According to ωB97M-V//ωB97X-D3(BJ), gaseous PMe2(NEtMe) (name: (ethylmethylamino)dimethylphosphine) has a N 2p character of the orbital vacated on vertical ionization of 65 %, a C 2p character of the orbital vacated on vertical ionization of 15 %, a H 1s character of the orbital vacated on vertical ionization of 11 % and a r.m.s. radius of the orbital that loses an electron on vertical ionisation of 1.7 Å.